Simulation summary

| Compound | Space group | System | Functional | Remark | Result |
|---|---|---|---|---|---|
| HgSr2B2O6 | R-3m, #166 | same cell size and shape as Ba2HgB2O6 | DFT (r2SCAN) | doubtful | orientationally averaged effective hole mass (harmonic average) 1.501 m_0 |
| hexagonal boron nitride | - | - | GFN1-xTB (tight binding) | doubtful | orientationally averaged effective hole mass (harmonic average) 1.251 m_0 |
| ScAlO3 | R-3c | - | DFT-PBE | - | orientationally averaged effective hole mass (harmonic average) 0.925 m_0 |
| Zn2InGa3O8 | R-3m | - | DFT-PBEsol | doubtful | orientationally averaged effective hole mass (harmonic average) 1.806 m_0 |
| ordered MoS1.75Se0.25 | P3m1, #156 | -1.5% isotropic strain within the (0001) plane | optB88-vdW | - | orientationally averaged effective hole mass (harmonic average) 1.129 m_0 |
| caesium tetrachloromercurate | P21, #4 | +1.6% isotropic strain within the (010) plane | DFT-PBEsol | doubtful | orientationally averaged effective hole mass (harmonic average) 1.387 m_0 |
| WSTe | R3m, #160 | under 4 GPa | TASK | - | orientationally averaged effective hole mass (harmonic average) 0.599 m_0 |
| ordered Ga0.5Al0.5N | P3m1, #156 | +2.4% isotropic strain within the (0001) plane | DFT-PBEsol | - | orientationally averaged effective hole mass (harmonic average) 0.557 m_0; strain-induced change in total energy 16.27 meV/atom; average of the two in-plane principal stresses (tension taken as positive) 9.703 GPa |